Compound, Symmetry, System, Theory, Result, observed
tetragonal InPd5Se, No. 123, "Te atom occupying a Se lattice site, substitution level 1/4", HSEsol, average DOS within approximately ±0.4 eV of the Fermi level 0.316 states/eV per atom, -
tetragonal Hg4S2SeTe, No. 121, "Bi atom occupying a Te lattice site, substitution level 1/4", DFT (PBEsol), calculated E_gap (HOMO-LUMO) 0.000 eV, -
orthorhombic calcium silicon nitride, No. 33, "S atom occupying a N lattice site (site 2 of 2), substitution level 1/16", r2SCAN meta-GGA, energy of substitution 2.85 eV, -
cubic Ni3Sb, No. 223, "neutral O interstitial defect, 32-atom cell, Sb-rich growth conditions", r2SCAN meta-GGA, E_f -0.29 eV, -
rhombohedral Ga4BAs4Sb, No. 160, -, PET-OMat-S (machine-learned potential), mean atomic volume 22.9 A^3/atom, -
orthorhombic Ta3O7F(010) slab, No. 65, 16.0 Å thick film, r2SCAN+D3(BJ), ionization potential (IP) 5.83 eV, -
MgMoPd6, P4/mmm, "Co substituting for Pd (next to 4 Mo and 8 Pd), 1 in 24", r2SCAN meta-GGA, cell length a 3.886 Å; lattice parameter c 7.863 Å; average distance from the dopant site to its 12 nearest neighbors 2.679 Å; per-atom volume change ΔV/V0 -0.984 %, -
rhombohedral RuPdF6(10-10) slab, No. 148, 4.3 Å thick film, DFT (PBEsol), surface formation energy 0.26 J/m², -
monoclinic ZnNi4Co6Si19, No. 5, -, r2SCAN meta-GGA, average DOS within approximately ±0.4 eV of the Fermi level 0.260 states/eV per atom, -
trigonal scandium(III) sulfide, No. 164, -, DFT-LDA, calculated Eg 1.55 eV, Sc2S3 (Fddd): band gap = 2.8 eV
Ba3ScHf2O9, P-3m1, "neutral Hf vacancy, 30-atom cell", HSE06 hybrid DFT, average DOS within approximately ±0.4 eV of the Fermi level 0.687 states/eV per atom, -
Hf4InC2Sb, -, "(11-20) film, about 8 Å thick (on the ordered crystal's own axes), with P for the outermost Sb", N12, average DOS within approximately ±0.2 eV of the Fermi level 0.532 states/eV per atom, -